First-principles data

[PW91] tetragonal CuRuTi2 (space group No. 123): average volume per atom = 14.6 Å^3/atom
[GGA-PBEsol] alpha-B6O, -1% biaxial strain parallel to (0001) (remark: doubtful): hole conductivity effective mass (directional harmonic mean) = 0.560 m_e